According to DFT (r2SCAN), LiRuSn4 (space group I4/mcm) has a phonon energy at 50% accumulation of the 77 K electrical resistivity of 12 meV.
At the r2SCAN+SOC level, holes in C6H5NO7PbS (space group P-1) shows an absolute Seebeck coefficient S(T = 900 K) at doping level N = 1e+18 cm⁻³ of 722 uV/K, an absolute Seebeck coefficient S(T = 900 K) at doping level N = 1e+19 cm⁻³ of 524 uV/K, an absolute Seebeck coefficient S(T = 900 K) at doping level N = 1e+20 cm⁻³ of 325 uV/K and an absolute Seebeck coefficient S(T = 900 K) at doping level N = 1e+21 cm⁻³ of 122 uV/K.